Q: What does G0W0 from r2SCAN + r2SCAN relaxation energies give for a Ru_i center in α-quartz germania (remark: a lower state may be missing; less sure for a partly filled d or f shell; the host's gap may be too narrow; not converged with the cell's size; not checked against measurements)?
A: The transition level above valence band (+1/0) is 4.42 eV.